Calculated properties

Calculations on the reaction MoCl5 → MoCl4* + Cl* at a full inhibitor layer of butylphosphonic acid (bound by BuPO3H2 → PC4H10O3* + ½ H2; 5.6 per nm²), less one molecule per cell, on bare TiN(100) (1.78 nm² cell, gas at 10 Pa) with transition-state theory on optB88-vdW//r2SCAN+rVV10 (remark: not checked against measurements; a product has no bond to the surface, and might desorb; an unconfirmed saddle; each molecule is taken to wait as the bound ion; with estimated vibrations) yield a log10(k$_{rev}$/s⁻¹) at 400 °C of 5.3.

With transition-state theory on ωB97M-V//r2SCAN+rVV10, we obtain for the reaction C4H10O3P* + H* → BuPO3H2 at a full inhibitor layer of butylphosphonic acid (bound by BuPO3H2 + OH* → PC4H10O3* + H2O; 3.4 per nm²) on amorphous SiO2 with 4.1 OH per nm² (1.45 nm² cell) (remark: r2SCAN+rVV10 missed its lab check on layers' densities and losses; one patch of a glass that a learned potential made; other bonds change too; the slab has a lower form) a log10(k$_{rev}$/s⁻¹) at 250 °C of 0.2, a −k$_B$ d ln k$_{des}$/d(1/T) of the gaseous product at 250 °C of 2.73 eV and a log10 of the first-order rate constant for desorption of the gaseous product in s⁻¹ at 250 °C of -5.8.

With transition-state theory on r2SCAN+rVV10, we obtain for the reaction Hf(NMe2)4 → C8H23HfN4* + H* (by C-H scission; Hf(NMe2)4 = tetrakis(dimethylamido)hafnium) at a full inhibitor layer of bis(dimethylamino)dimethylsilane (bound by SiMe2(NMe2)2 → SiC6H17N2* + ½ H2; 2.0 per nm²) on clean (110) facet of Mo (lateral cell area 1.54 nm², under 10 Pa of gas) (remark: not checked against measurements; a product has no bond to the surface, and might desorb; an unconfirmed saddle; the inhibitors move aside, over an unknown barrier; with estimated vibrations) a log10(k$_{rev}$/s⁻¹) at 250 °C of 4.9.

With transition-state theory on r2SCAN+rVV10, we obtain for the reaction [C2H3O2]* + HfCl4 → Cl* + [C2H3O2]HfCl3* at a full inhibitor layer of acetic acid (bound by AcOH + OH* → C2H3O2* + H2O; 6.7 per nm²), less one molecule per cell, on amorphous HfO$_2$ surface with an OH density of 6.7 nm⁻² (lateral cell area 1.19 nm², under 10 Pa of gas) (remark: not checked against measurements; an unconfirmed saddle; in the adsorbed product the ligand only bridges to the surface; one patch of a glass that a learned potential made; with estimated vibrations) a log10(k$_{rev}$/s⁻¹) at 250 °C of 0.8.